Computed values

Calculations on Al3BP3As (Pmm2) (-0.75% biaxial strain in the (001) plane) with MACE-MPA-0 (machine-learned potential) yield an energy relative to the unstrained structure of 0.769 meV atom⁻¹ and a mean in-plane stress σ∥ (positive = tensile) of -0.867 GPa. Calculations on BrCl4IRb2Se (#107) (+2.25% [100]/[001] shear strain) with MACE-MPA-0 (machine-learned potential) (remark: doubtful: the cells may differ in a second way, such as a distortion that only some of them made, so their differences needn't come from the stated change) yield an energy relative to the unstrained structure of -2.328 meV atom⁻¹ and a stress in shear of 0.034 GPa. With DFT (LDA), we obtain for ordered Zr0.5Ti0.5Te2 (#10) (+3.6% [010]/[100] shear strain) an energy relative to the unstrained structure of 2.370 meV atom⁻¹ and a stress in shear of 0.760 GPa. With DFT (LDA), we obtain for Mg2CdZn3Te6 (P3m1) (+2.4% biaxial strain in the (0001) plane) an energy relative to the unstrained structure of 8.779 meV atom⁻¹ and a mean in-plane stress σ∥ (positive = tensile) of 1.877 GPa.